Calculated properties

Crystal  Symmetry  System  Functional  Remark  Result
porous OSG (SiCOH) with CH3/Si = 2/3 (Si27C18O45H54 cell)  -  reaction Si-CH3 + HBr → Si-Br + CH4 of one molecule with one Si-CH3 bond, site selected as typical, Si–C distance 1.84 Å, first shell of 3 O and 1 C for the attacked Si, 3 H and 1 Si for the leaving C, Si–C–neighbor angles 110°, 111°, 112°  r2SCAN on r2SCAN+rVV10 geometries  not checked against measurements; the glass is a bond-switching model  ΔE(free molecule + empty glass → pre-reaction complex) -0.21 eV
La-doped monoclinic HfO2 (P21/c) with La on 6.25% of cation sites and charge-compensating vacancies on 1.56% of O sites  -  epitaxially strained to the (001) plane of the polar phase at -3% biaxial strain, in its own lowest-energy orientation, single Hf30La2O63 SQS  HSE06 on r2SCAN+rVV10 geometries  not checked against measurements  energy difference from the polar Pca2_1 film, E − E_film(Pca2_1) -25.9 meV per formula unit
the second transition state in the aqueous cleavage of the Si-Si bond of Si(OH)-Si at a corner of a ten-atom cage cut from silicon and capped with H, as on a (111) face (a cluster model of silicon) by OH⁻  -  3 further explicit waters, etchant at 1 mol/L, associative path; at this point: Si-Si breaks and H transfer  B3LYP-D4/C-PCM  -  distance between the central Si and the leaving Si 4.130 angstrom; modulus of the imaginary frequency ωi 1064 cm-1
the reaction RhF6* → RhF5* + F* on Rh(111) precovered with 9.9 H per nm²  -  1.01 nm² cell  harmonic transition-state theory on rev-vdW-DF2  this method missed its lab check on clean surfaces' barriers; may be too fast, as any rise to the separated fragments isn't counted  lg(k_fwd/s⁻¹) at 200 °C 5.9; lg(k_fwd/s⁻¹) at 300 °C 7.1; lg(k_fwd/s⁻¹) at 400 °C 8.0
BN (boron nitride)  F-43m  Zn at the B position, charge 0, spin 1/2, about C3v symmetry, nucleus: N with 4 B at 1.55 to 1.57 Å, 5.36 Å from the atom with the most spin, mean of 3 alike  hybrid DFT (HSE06)  -  isotropic part of the nitrogen-14 hyperfine tensor 1.29 MHz; ¹⁴N anisotropic hyperfine constant b (A∥ = a + 2b) 0.81 MHz; ¹⁴N quadrupole coupling constant e²qQ/h -0.28 MHz; quadrupole asymmetry parameter 0.06; net spin within the atom's Voronoi cell 0.012 electrons; PAW-sphere s spin population of the atom 0.001 electrons
HfF4(-111)  -  reaction Hf(NMe2)3* + F* → Hf vacancy + HfF(NMe2)3(g) at a top Hf atom (originally bonded to 6 F), 1.78 nm² cell  ωB97M-V//r2SCAN+rVV10  not checked against measurements; a state may be metastable  desorption energy of the volatile etch product 3.65 eV
rock-salt MgO supercell with 6 of its 16 Mg atoms replaced by Be  -  one quasi-random atomic arrangement, lattice vectors frozen at their stress-free values, symmetry P1, pseudo-cubic axes a, b, c from shortest to longest, one domain at 0 K  DFT-PBEsol  the same calculation in r2SCAN+rVV10 missed its lab check; the rock-salt cell is probably only metastable; the rock-salt cell is far from its ideal form; r2SCAN+rVV10 misses the rise in permittivity seen in real (Be,Mg)O films  static dielectric tensor component εbb 7.01; static dielectric tensor component εcc 16.5
As_Ga in free-standing monolayer GaSe  -  -  rev-vdW-DF2  a lower bound, as the guest's own compounds aren't counted; not checked against measurements  formation enthalpy of the neutral defect in the Ga-rich limit, with the As chemical potential set by solid As 2.20 eV; formation enthalpy of the neutral defect in the Se-rich limit, with the As chemical potential set by solid As 1.15 eV
O vacancy near the interface between amorphous HfO2 and monolayer MoS2, HfO2 on top  -  z = 1.6 Å into a-HfO2 (z = 0 at interface 2), bonding neighbors: 3 Hf  TASK  one site in one model; shallow levels aren't counted; the defect moves or rebonds away from this site; a lower structure may be missing  stable charge state across the band gap of monolayer MoS2 2 e
GaAlAs2 (space group P-4m2) in which Si replaces 6.25% of the Ga atoms (6.8×10²⁰ cm⁻³)  -  neutral dopants arranged periodically in an ordered alloy, fixed undoped r2SCAN cell, without spin-orbit interaction  HSE06 on r2SCAN geometries  not checked against measurements; the sampled k-points may miss some valleys  electron Fermi energy referenced to the conduction band edge 0.416 eV
ZnInGaO4  R3m  Be on Zn's site, ordered model, neutral, 1e20 defects/cm³  r2SCAN + T-matrix and Boltzmann transport  this method missed its lab check; the real, disordered material conducts heat much less well  average rate of phonon scattering by defects at 0.5 THz from bond-stiffness changes alone 0.018 ns⁻¹; average rate of phonon scattering by defects at 1 THz from bond-stiffness changes alone 0.24 ns⁻¹; average rate of phonon scattering by defects at 1.5 THz from bond-stiffness changes alone 1.6 ns⁻¹
C substituting for O near the a-SiO2/a-InGaZnO4 interface  -  distance from interface 1 into the amorphous InGaZnO4: 4.0 Å  DFT (r2SCAN)  one site in one model; one charge is only metastable; the glass itself may hold the carrier; includes a wider rearrangement of the stack; an unsure charge correction; the same calculation in HSE06 missed its lab check  (+5/+4) charge transition level above the a-InGaZnO4 VBM -0.18 eV
amorphous In-Ga-Zn-O (In:Ga:Zn = 1:3:2)  -  O atom (bonded to 1 In, 1 Ga and 1 Zn; 2.62 Å from the defect) at interstitial H (charge -1; as H on metal; nearest metals Ga at 1.8 Å, Zn at 1.8 Å, Zn at 2.8 Å, In at 2.9 Å and Ga at 3.1 Å)  DFT (r2SCAN)  not checked against measurements; a learned potential made the glass; usually not the lowest form at this charge; without the cell's charged background, about 0.2 eV higher per unit of positive charge; with the core hole its sign may differ  O 1s XPS binding energy shift (initial-state approximation) referenced to the mean of all O sites in the defect-free film -0.38 eV; initial-state oxygen 1s core-electron binding energy minus that of the same atom without the defect -0.33 eV
rutile stannic oxide  -  Zn at the Sn position paired with F at the O position, charge 0, spin 1/2, about Cs symmetry, nucleus: Zn with 4 O at 1.97 to 2.08 Å, part of the defect, 2.3 Å from the atom with the most spin  r2SCAN on HSE06 geometries  the isotropic part lacks core polarization  isotropic hyperfine coupling constant of ⁶⁷Zn -5.43 MHz; Zn-67 anisotropic HFCC A_dip (A∥ = A_iso + 2A_dip) 0.18 MHz
Se diffusion along the coincidence interface between Rh (111) and the Al-terminated (0001) face of α-Al2O3  -  3:1 surface unit cells, twist angle 30°, in-plane strain in Al2O3 of -2.2% and -2.2%  DFT (r2SCAN)  this method missed its lab check; an idealized interface; the cell's two interfaces act on each other across the thin layer  energy of substitutional Se above the most favourable Se configuration there 0.00 eV; energy of the Se_Rh–V_Rh pair relative to the most stable Se state there 0.38 eV
RuAl (ruthenium aluminide)  Pm-3m  random distribution of Ti on the Al sublattice, concentration 24% on the aluminum sublattice, 11.8 per 100 sites overall, frozen ions, orientationally averaged  PBEsol + Kubo-Greenwood  -  residual resistivity ρ0 35.2 μΩ-cm; ρ_res/c (c = defect concentration) 3.0 μΩ cm per % of sites
monolayer H-WTe2 on a polar CuInP2S6 monolayer  -  √3×√3 on 1×1 cells, rotated by 30°, the polar layer strained to fit, the polar layer's dipole away from H-WTe2, which lies on its side without the Cu  HSE06 on r2SCAN+rVV10 geometries  not checked against measurements  valence band offset (H-WTe2's edge minus the polar layer's) 2.064 eV; valence band edge of H-WTe2 relative to the vacuum below the polar layer -4.550 eV; conduction band offset (H-WTe2's edge minus the polar layer's) 0.733 eV; conduction band edge of H-WTe2 relative to the vacuum below the polar layer -3.052 eV
fluorinated monoclinic HfO2 (001) slab, 7.6 bridging F per nm², 3.8 O per nm² replaced by 2 F each  -  removal of one surface atom as HfF4(g), 1.05 nm² surface cell  RPBE//r2SCAN+rVV10  not checked against measurements; an upper bound; the starting surface has a lower form  ΔE_removal at the most favorable site found, with any ligands drawn from the surface 1.66 eV
amorphous ternary oxide containing gallium and zinc in a mole ratio of 2 to 1  -  O atom (bonded to 3 Ga; 2.70 Å from the defect) at interstitial H (charge -1; as H on metal; nearest metals Ga at 1.6 Å, Zn at 1.8 Å, Ga at 3.0 Å, Ga at 3.1 Å and Ga at 3.2 Å)  DFT (r2SCAN)  such values missed their lab check; a learned potential made the glass; usually not the lowest form at this charge; includes a lasting rearrangement of the glass  C_Q (e²qQ/h) of ¹⁷O 6.83 MHz; η (EFG) 0.04
monoclinic gallium(III) oxide  -  In at the Ga position paired with Ca at the Ga position, charge +1, spin 1, on the Ga site with 6 O at a mean 2.00 Å and the Ga site with 6 O at a mean 2.00 Å, about C1 symmetry, nucleus: Ga with 4 O at 1.80 to 1.91 Å, 1.91 Å from the atom with the most spin  PBEsol on HSE06 geometries  -  e²qQ/h for ⁶⁹Ga 26.7 MHz; net spin within the atom's Voronoi cell -0.003 electrons
adsorbate-free GaP(110)  -  etch step *GaCl2 + Cl2(g) → *GaCl2-Cl + Cl (on 1 P), where Cl is shared with Ga (Cl2 splitting its Cl-Cl bond; once the site has reacted with 2 Cl2), 1.25 nm² surface cell  r2SCAN+rVV10  -  length of the newly formed Ga–Cl bond in the product 2.39 angstrom
gaseous Ta(O)H2  -  name: dihydridooxotantalum  binary-encounter-Bethe (BEB) theory on G0W0 levels//ωB97X-D3(BJ)  not checked against measurements  total electron ionization cross section at 70 eV 7.66 Å²; total electron ionization cross section at 100 eV 7.43 Å²; total electron ionization cross section at 200 eV 5.94 Å²; total electron ionization cross section at 500 eV 3.53 Å²; total electron ionization cross section at 1000 eV 2.15 Å²
a-HfO2 on a-InGa3Zn2O8  -  O vacancy (charge 0; 1.1 Å into the amorphous HfO2 from the interface; nearest its centre are Hf at 1.9 Å, Hf at 2.1 Å and Hf at 2.2 Å) in a stack  PBEsol on HSE06 geometries  atoms' shifts narrowly missed their lab check; one small model of the interface  defect-induced Zn 2p BE shift in the initial-state approximation (one atom, 3.8 Å from the defect center) 0.13 eV; defect-induced Ga 2p BE shift in the initial-state approximation (one atom, 3.8 Å from the defect center) 0.13 eV
tetragonal PbZr0.5Ti0.5O3(001) thin film (space group P4mm) with silver (001) top and bottom electrodes shorted together  -  16 cation planes thick, ending in (Zr,Ti)O2 below and PbO above, ordered alloy, fcc Ag strained to fit the film, single domain, polarized away from the top interface  LDA on r2SCAN+rVV10 geometries  the same calculation in HSE06 missed its lab check; an interface reacted; a band edge may be pinned at the Fermi level  electron barrier Φe at the interface with negative bound polarization charge 1.34 eV; conduction-band offset from the electrode Fermi level (P toward the interface) 0.13 eV; p-type SBH (polarization away from the interface) 1.01 eV; hole barrier height for polarization directed toward the interface 2.22 eV